Computed values

compound  symmetry  case  method  remark  result
F at the Σ11 (113)[1-10] STGB in fcc Ir  -  dopant on Ir site, 8.16 dopant atoms/nm²  r²SCAN  the solute changed the boundary's structure  d_min(F-Ir) 2.10 angstrom; fluorine solute charge by Bader partitioning -0.65 e; additional expansion perpendicular to the boundary plane vs. the clean boundary -0.25 angstrom
IrAl  Pm-3m  F trapped at a vacancy of Al, F next to 8 Ir and 6 Al  r²SCAN  the real crystal is probably full of vacancies, unlike this ideal one  shortest F-Ir interatomic distance 2.67 angstrom; shortest F-Al interatomic distance 2.93 angstrom; F–vacancy distance (vacancy on the nearest ideal Al site) 0.00 angstrom